Simulation summary

compound  case  theory  lowest Hirshfeld spin population (N_α − N_β) on one I atom  maximum Hirshfeld spin population ρ_s(I)
gaseous CClI3⁺  doublet, rearranged, cation of: chlorotriiodomethane  ωB97X-D3(BJ)  0.00  0.49
gaseous GeFI3⁺  doublet, cation of: fluorotriiodogermane  ωB97X-D3(BJ)  -0.01  0.50
gaseous CBr2I2⁻  doublet, anion of: dibromodiiodomethane  ωB97X-D3(BJ)  0.09  0.45
gaseous CoOI2⁺  quintet, rearranged, cation of: diiodooxocobalt  ωB97X-D3(BJ)  0.52  0.58